TaK3Sb2O9 (P-3m1), neutral O vacancy defect (VO) (next to 2 Sb), supercell of 30 atoms | DFT-LDA | average nearest-neighbor outward relaxation at the defect site: -0.030 Å | max. displacement of host atoms: 0.099 Å
RbNiCl3 (P63/mmc), neutral Cl vacancy, 30-atom cell | r2SCAN meta-GGA (remark: not the ground state) | average nearest-neighbor outward relaxation at the defect site: 0.059 Å | max. displacement of host atoms: 0.147 Å
In2Ga2AlAs5 (R3m), neutral Al-on-As antisite (next to 1 Al and 3 In), 40-atom cell | DFT (PBE) | average nearest-neighbor outward relaxation at the defect site: 0.045 Å | max. displacement of host atoms: 0.181 Å
Sn2Ge5Si5 (P3m1), neutral Ge vacancy defect (VGe) (site 1 of 5), supercell of 36 atoms | DFT (PBE) | average nearest-neighbor outward relaxation at the defect site: -0.252 Å | max. displacement of host atoms: 0.366 Å
ordered MgSi0.5Ge0.5O3 (Cm), neutral Mg vacancy defect (VMg) (6-fold site), supercell of 30 atoms | DFT (PBE) | average nearest-neighbor outward relaxation at the defect site: 0.021 Å | max. displacement of host atoms: 0.193 Å
copper gallium scandium oxide (Cu2GaScO4) (P-3m1), neutral Ga vacancy defect (VGa), supercell of 32 atoms | DFT (PBEsol) | average nearest-neighbor outward relaxation at the defect site: 0.184 Å | max. displacement of host atoms: 0.220 Å
nickel(II) metaphosphate (C2/c), neutral Ni vacancy defect (VNi) (site 2 of 2), supercell of 36 atoms | r2SCAN meta-GGA | average nearest-neighbor outward relaxation at the defect site: 0.236 Å | max. displacement of host atoms: 0.560 Å
Na6AsPSe8 (P-4), neutral Na vacancy defect (VNa) (site 1 of 4), supercell of 32 atoms | DFT (PBEsol) | average nearest-neighbor outward relaxation at the defect site: -0.101 Å | max. displacement of host atoms: 0.454 Å
magnesium cadmium zinc oxide (MgCdZn4O6) (P3m1), neutral Zn vacancy defect (VZn) (site 1 of 4), supercell of 36 atoms | DFT (PBEsol) | average nearest-neighbor outward relaxation at the defect site: 0.372 Å | max. displacement of host atoms: 0.415 Å
hafnium titanium carbide (Hf2TiC3) (P-3m1), neutral C vacancy defect (VC) (next to 6 Hf), supercell of 24 atoms | r2SCAN meta-GGA | average nearest-neighbor outward relaxation at the defect site: 0.065 Å | max. displacement of host atoms: 0.067 Å
TaMoS2Se2 (P3m1), neutral S-on-Se antisite (next to 3 Ta), 24-atom cell | PBE+D3(BJ) | average nearest-neighbor outward relaxation at the defect site: -0.028 Å | max. displacement of host atoms: 0.028 Å
yttrium scandium indium nitride (YScInN3) (P3m1), neutral Y vacancy defect (VY), supercell of 24 atoms | r2SCAN meta-GGA | average nearest-neighbor outward relaxation at the defect site: 0.134 Å | max. displacement of host atoms: 0.154 Å
Zn3Cd3S4Se2 (P3m1), neutral Se vacancy defect (VSe) (next to 3 Cd and 1 Zn), supercell of 36 atoms | DFT (PBE) | average nearest-neighbor outward relaxation at the defect site: -0.345 Å | max. displacement of host atoms: 0.581 Å
indium gallium nitride (In5GaN6) (P3m1), neutral N vacancy defect (VN) (site 3 of 6), supercell of 36 atoms | DFT (PBE) | average nearest-neighbor outward relaxation at the defect site: -0.066 Å | max. displacement of host atoms: 0.091 Å
intermetallic ScLiSn (F-43m), neutral Sn on the Sc site (SnSc), supercell of 24 atoms | DFT (PBE) | average nearest-neighbor outward relaxation at the defect site: -0.108 Å | max. displacement of host atoms: 0.108 Å
Mo2RuCo (P4/mmm), neutral Ru-on-Co antisite, 32-atom cell | DFT (PBEsol) | average nearest-neighbor outward relaxation at the defect site: 0.033 Å | max. displacement of host atoms: 0.035 Å
Cd5ZnS3Se3 (P3m1), neutral Se vacancy (site 2 of 3), 48-atom cell | r2SCAN meta-GGA | average nearest-neighbor outward relaxation at the defect site: -0.463 Å | max. displacement of host atoms: 0.781 Å
B2PN (P-4m2), neutral B vacancy defect (VB), supercell of 32 atoms | r2SCAN meta-GGA | average nearest-neighbor outward relaxation at the defect site: 0.038 Å | max. displacement of host atoms: 0.298 Å
ordered Sn0.25Ge0.75Se0.5Te0.5 (Pm), neutral Te on the Se site (TeSe) (3-fold site), supercell of 32 atoms | DFT (PBE) | average nearest-neighbor outward relaxation at the defect site: 0.125 Å | max. displacement of host atoms: 0.130 Å
β-carborundum, neutral C vacancy defect (VC), supercell of 32 atoms | r2SCAN meta-GGA | average nearest-neighbor outward relaxation at the defect site: -0.014 Å | max. displacement of host atoms: 0.014 Å
Ge2CO2 (I-4m2), neutral O vacancy defect (VO), supercell of 25 atoms | PBE+D3(BJ) | average nearest-neighbor outward relaxation at the defect site: -0.104 Å | max. displacement of host atoms: 0.104 Å
Sn3Ge2Si (P3m1), neutral Ge vacancy defect (VGe) (next to 1 Ge and 3 Sn), supercell of 24 atoms | DFT (PBEsol) | average nearest-neighbor outward relaxation at the defect site: -0.452 Å | max. displacement of host atoms: 0.506 Å
Mg3CTe (Pm-3m), neutral C vacancy defect (VC), supercell of 35 atoms | DFT (PBEsol) | average nearest-neighbor outward relaxation at the defect site: 0.059 Å | max. displacement of host atoms: 0.095 Å
Lu3InN4 (C2/m), neutral In vacancy, 32-atom cell | DFT (PBEsol) | average nearest-neighbor outward relaxation at the defect site: 0.143 Å | max. displacement of host atoms: 0.156 Å
ordered Hf0.5Zr0.5S1.5Te0.5 (P3m1), neutral Zr vacancy defect (VZr), supercell of 24 atoms | PBE+D3(BJ) | average nearest-neighbor outward relaxation at the defect site: -0.117 Å | max. displacement of host atoms: 0.322 Å
Cu6SeS5 (P3m1), neutral S vacancy defect (VS) (site 1 of 5), supercell of 36 atoms | DFT (PBE) | average nearest-neighbor outward relaxation at the defect site: 0.395 Å | max. displacement of host atoms: 0.595 Å
intermetallic ScRu (R-3m), neutral Ru vacancy defect (VRu), +2% biaxial strain in the (111) plane, 32-atom supercell | DFT (PBEsol) | average nearest-neighbor outward relaxation at the defect site: 0.008 Å | max. displacement of host atoms: 0.022 Å
NiO (Fm-3m), neutral Ni vacancy, 32-atom cell | DFT (PBEsol) | average nearest-neighbor outward relaxation at the defect site: 0.176 Å | max. displacement of host atoms: 0.176 Å
ordered Hf0.5Ti0.5N (P2/m), neutral Hf vacancy defect (VHf) (site 2 of 2), supercell of 24 atoms | DFT (PBEsol) | average nearest-neighbor outward relaxation at the defect site: 0.082 Å | max. displacement of host atoms: 0.087 Å
ordered In0.2Ga0.8P (Imm2), neutral P vacancy defect (VP) (next to 2 Ga and 2 In), supercell of 30 atoms | DFT (PBE) | average nearest-neighbor outward relaxation at the defect site: -0.218 Å | max. displacement of host atoms: 0.516 Å
ordered Sn0.2Si0.8C (Cm), neutral Si vacancy defect (VSi) (site 3 of 4), supercell of 30 atoms | DFT (PBEsol) | average nearest-neighbor outward relaxation at the defect site: 0.223 Å | max. displacement of host atoms: 0.248 Å
LiAg3 (P63/mmc), neutral Li vacancy, under +3% of biaxial strain in the (0001) plane, 24-atom cell | DFT (PBEsol) | average nearest-neighbor outward relaxation at the defect site: -0.013 Å | max. displacement of host atoms: 0.028 Å